We ran r2SCAN on orthorhombic CuMnOSe (Pmmn, no. 59) and found that its volume is 15.0 Å³ per atom.
When monoclinic BaCu$_{3}$SbO$_{5}$ (P2/c, no. 13) is calculated with r2SCAN, the magnetic moment per atom is 0.00 μB/atom.
When Sr4ScO5 (R-3m) is calculated with r2SCAN, the largest local moment is 0.39 μB, the J$_{s}$ is 0.03 T, the magnitude of the spin polarization at the Fermi level is 40 % and the E(lowest non-FM order) − E(FM) is 22 meV per magnetic atom.
When Na4SnO4 (P-421c) is calculated with HSE06, the computed energy gap is 3.70 eV.
We ran r²SCAN+DMFT at 600 K with a fixed double counting, paramagnetic on cubic LiCo$_{2}$Ge (lithium cobalt germanide) (Fm$\bar{3}$m, no. 225) (double counting: fixed, bands: r2scan, kelvin: 600) and found that its paramagnetic DMFT band gap is 0.0 eV, its mass renormalisation factor within DMFT is 1.40, its DMFT electronic specific heat coefficient per formula unit is 4.9 mJ/(mol K²), its largest screened local moment along one axis from paramagnetic DMFT is 0.10 μB and its maximum instantaneous local moment along a single axis (DMFT) is 1.35 μB.
When monoclinic Mg$_{3}$InN$_{3}$ (magnesium indium nitride) (P2/m, no. 10) is calculated with r2SCAN, the volume is 13.5 Å³ per atom.
We ran r²SCAN+rVV10 on the (210) surface of LiAuTe (F-43m) and found that its surface energy γ is 0.53 J/m^2.
We ran r2SCAN on wolframite-type scandium orthotantalate and found that its volume is 11.6 Å³ per atom.
We ran r2SCAN on orthorhombic CaGePN$_{3}$ (Cmc2$_{1}$, no. 36) and found that its heat of formation is -0.83 eV atom⁻¹.
When a (001)-oriented cotunnite strontium difluoride surface is calculated with r2SCAN, the surface energy γ is 0.65 J/m^2. Experiment gives SrF2 (fluorite, Fm-3m) a surface energy of 0.26 J/m² (controlled cleavage).
When trigonal InGe$_{2}$ (indium germanide) (P$\bar{3}$m1, no. 164) is calculated with r2SCAN, the heat of formation is 0.01 eV atom⁻¹.
We ran r²SCAN+rVV10 on trigonal Tl$_{2}$Sb$_{4}$S (P$\bar{3}$m1, no. 164) and found that its volumetric mass density is 6.94 g/cm3, its energy above the lowest-energy combination of other phases is 27 meV atom⁻¹, its cohesive energy is 2.86 eV atom⁻¹ and its DOS(E$_{F}$) is 0.11 per eV per atom.
When triclinic InAl$_{2}$TiO$_{6}$ (indium aluminum titanium oxide) (P1, no. 1) is calculated with r²SCAN+U (remark: the magnetic order is undecided), the magnetic moment per atom is 0.10 μB/atom.
We ran r²SCAN+rVV10 on monoclinic Sc$_{2}$V$_{3}$Sb$_{4}$ (scandium vanadium antimonide) (P2$_{1}$/m, no. 11) and found that its volume is 21.4 Å³ per atom.
We ran r2SCAN on Ga2HfTaN5 (Pm) and found that its volume is 11.6 Å³ per atom.
When monoclinic Y$_{2}$AgCuO$_{4}$ (yttrium silver copper oxide) (P2/c, no. 13) is calculated with r2SCAN, the volumetric mass density is 5.68 g/cm3, the energy above the lowest-energy combination of other phases is 109 meV atom⁻¹ and the cohesive energy is 5.80 eV atom⁻¹.